crystal  symmetry  case  functional  result
CaPb2  P6_3/mmc  -2% (0001) biaxial strain  r²SCAN+SOC  atomic volume 31.7 Å3/atom
Si2CGe  R3m  -0.8% biaxial strain in the (0001) plane  GFN1-xTB (tight binding)  electronic density of states near the Fermi level (within about 0.2 eV) 0.138 states/eV per atom; total energy per atom referenced to zero strain 1.377 meV per atom; ⟨σ_∥⟩ (tension positive) -1.605 GPa